Simulation summary

MoTe2 (space group P-6m2) was studied in HSE06+SOC, where its Seebeck coefficient along a at zero doping and T = 600 K equals -98 μV/K and its Seebeck coefficient along a at zero doping and T = 900 K equals -54 μV/K.
Within HSE06+SOC, AsTeSe2 (space group P1) is found to have a 900 K thermoelectric power (TEP) without doping of -151 μV/K.